Task: estimate the DFT-PBEsol result for substitutional Br on the S site (Br(S)) (site 2 of 3) in triclinic V2S3 [P-1] (substituted fraction x = 1/18).
Answer: substitution energy 0.51 eV

Task: estimate the PET-OMat-S (machine-learned potential) result for substitutional Sn on the Sc site (Sn(Sc)) in cubic SrSc2O4 [Fd-3m] (substituted fraction x = 1/8).
Answer: substitution energy 5.87 eV

Task: estimate the DFT-HSE06 result for Ni substituting for Ru in RuO2 [Pa-3] (1 in 16).
Answer: substitution energy 1.39 eV

Task: estimate the DFT-HSE06 result for substitutional vanadium on the Sn site in orthorhombic SrSnO3 [Imma] (substituted fraction x = 1/6).
Answer: substitution energy -2.75 eV